Simulation summary

BaSr3Pd4Ag2 (C2) | PET-OMAD-S (machine-learned potential) | formation energy: -0.48 eV/atom
Bi4Li6LuY (C2/m, #12) | DFT-PBEsol | formation energy: -0.68 eV/atom
CdHgSe3Zn (Cc, #9) | DFT (r2SCAN) | formation energy: -0.61 eV/atom
MgSe2Sn (P-3m1, #164) | DFT (r2SCAN) | formation energy: -0.84 eV/atom
Au2GeSTe2 (P3m1) | r2SCAN+SOC | formation energy: 0.03 eV/atom
C2Ge3Sn (P3m1, #156) | DFT (LDA) (remark: doubtful: it includes the strain energy of another functional's geometry) | formation energy: 0.66 eV/atom
CGaHf2 (P6_3/mmc, #194) | AM05 | formation energy: -0.82 eV/atom
AlAs2In3Sb2 (P3m1, #156) | DFT-PBEsol | formation energy: -0.12 eV/atom
IrSb2 (Fm-3m, #225) | MACE-MPA-0 (machine-learned potential) | formation energy: -0.20 eV/atom
AsBa3Br2SbSr (Pm, #6) | hybrid DFT (HSE06) | formation energy: -1.75 eV/atom
Br2Cl4CsInMg (C2, #5) | DFT (r2SCAN) | formation energy: -1.80 eV/atom
GeIrRuSi (P4mm, #99) | hybrid DFT (HSE06) | formation energy: -0.43 eV/atom